Computed values

r2SCAN+rVV10 gives the reaction BH* → B* + H* (decomposition of an adsorbed fragment; the group's H moves to a surface Si atom that is two bonds from its site) bridging the two atoms of one dimer (Si and Si) on otherwise clean Si₀.₅Ge₀.₅(001)-(2×1) strained to the Si lattice constant (−2.0%) (2.36 nm² supercell) (remark: not checked against measurements; one random arrangement of the alloy) a reaction energy ΔE of 0.59 eV and a reaction energy to the product, at the best site found of 0.45 eV.

RPBE//rev-vdW-DF2 predicts that CH₃C(CH₂)(CH₃)N* → CH₃C(CH₂)CH₃* + N* on the Si-terminated tetragonal WSi₂(112) surface (remark: not checked against measurements) has a ΔE_rxn (species adsorbed separately) of -0.02 eV.

r2SCAN on r2SCAN+rVV10 geometries gives a T-phase (P42/nmc) HfO₂ (112) film with 8 layers of metal ions and vacuum on both sides (hkl in the 3.6 × 3.6 × 5.2 Å cell setting, 5 H₂O/36 Å² adsorbed on each face) (remark: the same calculation in r2SCAN+rVV10 missed its lab check; the film left that phase as it relaxed, and what it became depends on the search) a ΔE per adsorbed H₂O with respect to the clean film (negative when adsorption is favored) of -1.377 eV.

PBE0-D3(BJ)/SMD//B3LYP-D4 gives the aqueous cleavage of the Si-O bond of SiF3-OSO2OH (a cluster model of SiO2 in sulfuric acid) by water (helped by H3PO4) (3 further explicit waters, etchant at 1 mol/L, associative path) (remark: this method missed its lab check) a Gibbs free energy change at 25 °C on going from the separated reactants to transition state 4 (breaking of the Si-O bond) of -37.9 kJ/mol and a ΔG_PC relative to isolated reactants (T = 25 °C) of -62.1 kJ/mol.